amorphous InGaZnO4 of low density (4.75 g/cm³), Zn atom (bonded to 4 O; 3.59 Å from the defect) at an O vacancy (charge +2; the missing O was bonded to 2 In, 1 Ga and 1 Zn; nearest metals Ga at 2.1 Å, In at 2.2 Å, In at 2.7 Å, Zn at 2.9 Å and Ga at 3.1 Å) by LAK on r²SCAN geometries (remark: such values missed their lab check; a learned potential made the glass; includes a lasting rearrangement of the glass) -> zinc-67 quadrupolar coupling C_Q -17.8 MHz